| Formula | Symmetry | System | Theory | Frequency ω at which the normalized cumulative κL reaches 50% [cm^-1] | Frequency ω at which the normalized cumulative κL reaches 90% [cm^-1] |
|---|---|---|---|---|---|
| CaTiSiO5 | C2/c | at 300 K | r2SCAN | 133 | 437 |
| GeS2 | P42/nmc | at 300 K | r²SCAN+rVV10 | 78 | 148 |
| DyCrTeO6 | P-31c | at 600 K | r²SCAN+U | 71 | 260 |
| Y5Ru2O12 | C2/m | for T = 300 K | r2SCAN | 69 | 171 |